{"compound": "tungsten at the Σ5 (210)[001] symmetric tilt grain boundary in fcc rhodium", "system": "areal solute density 1/0.81 nm⁻²", "method": "DFT (PBEsol)", "remark": "the same calculation in r2SCAN missed its lab check", "segregation energy at the most stable site, relative to a substitutional site in bulk Rh (negative = favorable segregation) [eV]": -0.08}